Calculated properties

Q: What does DFT (r2SCAN) give for a neutral nickel vacancy (next to 8 Ni and 2 Si) in monoclinic YNi11Si [C2/m] (26-atom cell, chemical potentials of the pure elements)?
A: The energy of formation is 1.3 eV.